{"formula": "ruthenium dioxide (110) [P4_2/mnm]/Ag2ZnSiS4(010) [Pc] interface", "xc": "r2SCAN+rVV10", "shortest film–substrate distance [angstrom]": 1.91, "interface dipole Δ [eV]": -0.28}
{"formula": "Ta2AlC(0001) [P6_3/mmc]/silicon carbide (111)B [F-43m] interface", "xc": "r2SCAN+rVV10", "shortest film–substrate distance [angstrom]": 2.36, "interface dipole Δ [eV]": -0.52}
{"formula": "dysprosium(10-10) [P6_3/mmc]/indium vanadate (011) [Cmcm] interface", "xc": "r2SCAN+rVV10", "shortest film–substrate distance [angstrom]": 2.16, "interface dipole Δ [eV]": -1.36}
{"formula": "R-3m As(0001) on P-31m CdAs2O6(10-11)", "xc": "r2SCAN+rVV10", "shortest film–substrate distance [angstrom]": 2.76, "interface dipole Δ [eV]": -1.20}